First-principles data

compound	symmetry	system	theory	remark	result	lab value
ordered Sn₀.₁₂₅Ge₀.₇₅Si₀.₁₂₅	P3m1	-	LDA	-	N(E) within ~0.2 eV of EF 0.060 states/eV per atom	-
LaAuCdCu	F4̄3m	-	r2SCAN+rVV10	-	N(E) within ~0.2 eV of EF 0.854 states/eV per atom; ⟨vF⟩ 4.729 10⁵ m/s	-
LiNbNCl	P-6m2	-	LDA	-	N(E) within ~0.2 eV of EF 0.553 states/eV per atom	-
SnGe2Si5	P3m1	-	revTPSS	-	N(E) within ~0.2 eV of EF 0.132 states/eV per atom	-
HfWS₅	I4mm	-	r2SCAN+rVV10	-	N(E) within ~0.2 eV of EF 0.461 states/eV per atom	-
RuNiAl₂	Fm3̄m	-	PBEsol	-	N(E) within ~0.2 eV of EF 0.394 states/eV per atom; ⟨vF⟩ 4.531 10⁵ m/s	-
ordered NiGe₀.₅Si₀.₅	P2₁	+1% (001) biaxial strain	PBEsol	-	N(E) within ~0.2 eV of EF 0.367 states/eV per atom; strain energy per atom 1.128 meV atom⁻¹; ⟨σ∥⟩ (tension positive) 1.596 GPa	-
Nb2CrSe4	C2/m	+2% uniaxial strain along [100]	PBEsol	doubtful	N(E) within ~0.2 eV of EF 0.858 states/eV per atom; strain energy per atom 3.162 meV atom⁻¹; uniaxial tensile stress (negative in compression) 2.883 GPa	-
CaCu5-type SrCu₅	-	+3% (0001) biaxial strain	PBEsol	-	N(E) within ~0.2 eV of EF 0.434 states/eV per atom	-
bct Sn	I4/mmm	-	LDA	-	N(E) within ~0.2 eV of EF 0.550 states/eV per atom; ⟨vF⟩ 14.68 10⁵ m/s; VRH shear modulus G 11.88 GPa; VRH Young's modulus 33.31 GPa; elastic stiffness constant C11 63.90 GPa; elastic stiffness constant C12 47.20 GPa	Sn (I41/amd): Young's modulus 45 GPa (approximate); Sn (tetragonal, I41/amd): shear modulus 20.4 GPa (polycrystal)
YCuCoP2	I-4m2	-4.5% uniaxial strain along [001]	LDA	-	N(E) within ~0.2 eV of EF 0.357 states/eV per atom; strain energy per atom 17.49 meV atom⁻¹; uniaxial tensile stress (negative in compression) -9.014 GPa	-
boron phosphide	Fm3̄m	-	r2SCAN	-	N(E) within ~0.2 eV of EF 0.350 states/eV per atom; ⟨vF⟩ 11.70 10⁵ m/s; relative energy vs. the wurtzite polymorph 1209 meV atom⁻¹	-
ordered W₀.₈₇₅Mo₀.₁₂₅	P4̄m2	[001] axis strained uniaxially by -1.6%	PBE	-	N(E) within ~0.2 eV of EF 0.341 states/eV per atom; strain energy per atom 7.305 meV atom⁻¹; uniaxial tensile stress (negative in compression) -8.849 GPa	-
CoAs	P63mc	-	WC	-	N(E) within ~0.2 eV of EF 0.877 states/eV per atom; ⟨vF⟩ 2.172 10⁵ m/s; DOS spin polarization near EF -25.89 %; max. atomic spin moment ms 0.343 Bohr magnetons	-
TiMo₃Se₄Te₄	-	2D sheet	PBE+SOC	-	N(E) within ~0.2 eV of EF 0.401 states/eV per atom	-
WMo	Ama2	-	rSCAN	doubtful	N(E) within ~0.2 eV of EF 0.397 states/eV per atom	-
CeB₃C₃	R3m	-	PBEsol	doubtful	N(E) within ~0.2 eV of EF 0.534 states/eV per atom; DOS spin polarization near EF 23.28 %; max. atomic spin moment ms 0.121 Bohr magnetons	-
Cr2PAs	Pmn21	+3% uniaxial strain along [010]	PBE	doubtful	N(E) within ~0.2 eV of EF 0.903 states/eV per atom; strain energy per atom 5.611 meV atom⁻¹	-
CuIn	Pm3̄m	-	PBE+D3(BJ)	-	N(E) within ~0.2 eV of EF 0.392 states/eV per atom; total energy with respect to the P3m1 structure -86.36 meV atom⁻¹	-
Ti₃Ru₂Al₃	Pmm2	-	PBEsol	-	N(E) within ~0.2 eV of EF 0.840 states/eV per atom; DOS spin polarization near EF -2.12 %	-
ordered W₀.₅Mo₀.₅Te₂	-	2D sheet, +2.4% equibiaxial in-plane strain	PBEsol	doubtful	N(E) within ~0.2 eV of EF 0.174 states/eV per atom	-
RuNiGe2	Pmc21	+2.4% biaxial strain in the (001) plane	vdW-DF-cx	-	N(E) within ~0.2 eV of EF 0.268 states/eV per atom	-
IrPtSi₂	Pmn2₁	+3% [010]/[100] shear strain	PBEsol	-	N(E) within ~0.2 eV of EF 0.130 states/eV per atom; strain energy per atom 3.538 meV atom⁻¹; shear stress component 2.601 GPa	-
Ni₃AgCuIn	P6̄m2	-	PBEsol	doubtful	N(E) within ~0.2 eV of EF 0.644 states/eV per atom	-
CsKMoF₆	F4̄3m	[111] axis strained uniaxially by +1.6%	LDA	-	N(E) within ~0.2 eV of EF 0.814 states/eV per atom; DOS spin polarization near EF 100 %; max. atomic spin moment ms 1.601 Bohr magnetons; strain energy per atom 0.101 meV atom⁻¹; uniaxial tensile stress (negative in compression) 0.298 GPa	-
MnNi₄Co₅	P3m1	[11̄00] axis strained uniaxially by +1.5%	PBEsol	-	N(E) within ~0.2 eV of EF 1.244 states/eV per atom; DOS spin polarization near EF -45.68 %; max. atomic spin moment ms 1.722 Bohr magnetons; strain energy per atom 2.207 meV atom⁻¹; uniaxial tensile stress (negative in compression) 4.437 GPa	-
In₂BP₂Sb	I4mm	-	PBE	-	N(E) within ~0.2 eV of EF 0.576 states/eV per atom	-
Mn₄AuZn₃	P4/mmm	[100] axis strained uniaxially by +1%	LDA (VWN)	-	N(E) within ~0.2 eV of EF 0.732 states/eV per atom; DOS spin polarization near EF -33.79 %; max. atomic spin moment ms 3.488 Bohr magnetons	-
HfTi₂N₃	I4/mmm	-	LDA	-	N(E) within ~0.2 eV of EF 0.368 states/eV per atom	-
YNb	Cm	-	PBEsol	-	N(E) within ~0.2 eV of EF 1.323 states/eV per atom	-
rubidium graphite	P6/mmm	[0001] axis strained uniaxially by +2%	r2SCAN	-	N(E) within ~0.2 eV of EF 0.225 states/eV per atom	-
ScMn₂Sb₂	P3̄m1	-	AM05	-	N(E) within ~0.2 eV of EF 0.804 states/eV per atom; max. atomic spin moment ms 3.361 Bohr magnetons	-